Simulation summary

Crystal & Case & Theory & Remark & Energy relative to the polar form [meV per 8-atom cell] \\
\hline
NbOI$_{2}$-type TaOBrI monolayer with Br-bridged metal dimers (Br and I alternating on the bridges) & paraelectric phase, fully relaxed & DFT (PBEsol) & not checked against measurements; it has no polar well & 0.0 \\
an NbOI2-type monolayer of TiOF2 & in a form with the cell's two metals shifted opposite ways, on the polar form's lattice & DFT (PBEsol) & not checked against measurements; the polar form is unstable & -33.34 \\